Computed values

MgRh$_6$GeAs$_3$ (P$\bar{6}$m2) by r²SCAN+rVV10 → bulk elastic modulus 198 GPa
CuSbAs2 (I-42d) by DFT-r2SCAN → mass density 5.76 g/cm^3, energy above the lowest-energy combination of other phases 49 meV atom⁻¹, E$_{coh}$ per atom 3.00 eV atom⁻¹, electronic DOS g(E$_F$) 0.09 per eV per atom